| Crystal | Space group | System | Method | Remark | Result | experiment |
|---|---|---|---|---|---|---|
| Y2LuNi3In3 | Amm2 | - | PBEsol | - | density of states within about 0.4 eV of the Fermi level 0.690 states/eV per atom; energy of mixing from YNiIn and LuNiIn in the P-62m structure 1.246 meV/atom | - |
| (0001)-oriented magnesium zirconium trioxide surface | R-3 | 9.4-Å-thick slab | r2SCAN | - | electron affinity 1.06 eV | - |
| WMoSeTe₃ | - | neutral Va_{W} center in a sheet, 36 atoms/cell | HSE06 | doubtful | electron affinity 4.75 eV | - |
| (110)-oriented Ti₅Rh₄Pd surface | P4/mmm | 8.2-Å-thick slab | HISS | - | computed band gap 0.00 eV | - |
| (010)-oriented Zr₅TiZn₆ surface | Cmmm | 13.8-Å-thick slab | r2SCAN | - | mean distance to the nearest neighbour 2.798 Å; distance between the film's outermost nuclei 11.76 Å; shortest distance between two atoms 2.743 Å | - |
| Ti₄SnBiN₂ | P-6m2 | - | MACE-MPA-0 (machine-learned potential) | without LO-TO splitting | highest zone-center phonon 473 cm⁻¹ | - |
| (001)-oriented tetragonal potassium tetrahydroborate surface | - | 9.8-Å-thick slab | TASK | - | ionization energy 7.10 eV | - |
| (11-20)-oriented CaSn₂Te₃ surface | P-3m1 | 8.9-Å-thick slab | HISS | - | ionization energy 4.93 eV | - |
| Cs₂K₂OsO₄ | C2/m | - | AM05 | doubtful: the gap is so narrow that the bands may be inverted | electron effective mass 1.89 electron masses | - |
| In₂Ga₂BAs₅ | Cm | - | r2SCAN+SOC | - | hole mass (harmonic mean over directions) 0.078 m_e | - |
| BaZrSiO₅ | C2/c | neutral Va_{O} center (site 2 of 3), 32-atom simulation cell, with respect to the elemental phases | r2SCAN | - | formation energy 6.46 eV | - |
| Al₅GaN₅P | R3 | - | B1WC | - | median energy of the optical transitions 8.214 eV | - |
| V₂Se₃SH₂ | Pm | - | LDA | doubtful: it includes the strain energy of another functional's geometry | energy of mixing from VSe2H and VS2H in the R3m structure -0.265 meV/atom | - |
| InAl₂P₃ | Cc | - | GW (G₀W₀@r2SCAN) | - | computed band gap 2.51 eV | - |
| (010)-oriented ZrCoSi surface | P2₁/m | 5.7-Å-thick slab | MACE-MPA-0 (machine-learned potential) | - | surface energy 2.28 J/m² | - |
| AlBr₄ | P-1 | Cl_{Br} center (site 2 of 4), dopant: Cl, 12.5% | rVV10 | - | computed widest gap near the Fermi level 1.935 eV; computed gap between filled and empty levels 1.935 eV | - |
| (010)-oriented ScSbTe₃ surface | Pnma | 8.4-Å-thick slab | HSE06 | - | computed band gap 1.38 eV | - |
| HfPd2Cu | P4/mmm | (110) surface, 9.4 Å film | HSE06 | - | work function 4.29 eV | - |
| Y6GeTe3Se2 | C2/m | (010) surface, 18.6 Å film | r2SCAN+SOC | - | computed band gap 0.00 eV | - |
| (110)-oriented gallium orthovanadate surface | Cmcm | 13.8-Å-thick slab | HSE03 | - | computed smallest direct gap 1.479 eV | - |
| Ti4WCo3 | P4/mmm | - | r2SCAN+SOC | - | density of states within about 0.4 eV of the Fermi level 0.968 states/eV per atom | - |
| MgY3N | R-3c | - | PBEsol | - | volume 22.4 Å³ per atom | - |
| (101)-oriented V₄MoMn₅ surface | P4/mmm | 11.2-Å-thick slab | HISS | - | work function 3.86 eV | - |
| L12 NbRu3 | Pm-3m | Pd substituting for Ru, 1 in 24 | SevenNet-0 (machine-learned potential) | - | substitution energy -0.29 eV | - |
| Ta₄AlC₃ MAX phase | - | Pb_{Al} center, dopant: Pb, 25% | PBEsol | - | density of states within about 0.4 eV of the Fermi level 0.318 states/eV per atom | - |
| orthorhombic TiNiSi | - | neutral Va_{Ti} center, 24-atom simulation cell, with respect to the elemental phases | SOGGA | doubtful: it includes the strain energy of another functional's geometry | formation energy 4.13 eV | - |
| YOs₂Si₂ | I4/mmm | neutral Va_{Si} center, 25-atom simulation cell, with respect to the elemental phases | PBEsol | - | formation energy 4.50 eV | - |
| Zn₆S₅Se | P31m | neutral Va_{S} center (site 2 of 2), 36 atoms/cell | HSE06 | - | computed widest gap near the Fermi level 3.047 eV; computed gap between filled and empty levels 3.047 eV | - |
| Al₅As₃Sb₂ | Cm | Te_{Sb} center (site 1 of 2), 1 out of 6 | PET-MAD-S 1.6 (machine-learned potential) | - | substitution energy -0.52 eV | - |
| (110)-oriented Fe₂Ir surface | C2/m | 5.3-Å-thick slab | PBEsol | - | magnetic moment 1.88 μB per atom | - |
| tetragonal YNbO4 | I41/a | Bi substituting for Nb, 25% Bi | AM05 | doubtful: the cells may differ in a second way, such as a distortion that only some of them made, so their differences needn't come from the stated change | computed widest gap near the Fermi level 2.244 eV; computed gap between filled and empty levels 2.244 eV | undoped YNbO4 (C2/c): optical gap = 4.3 eV (luminescence excitation spectrum) |
| V5MoMn4 | P4/mmm | - | PBEsol | - | density of states within about 0.2 eV of the Fermi level 0.604 states/eV per atom | - |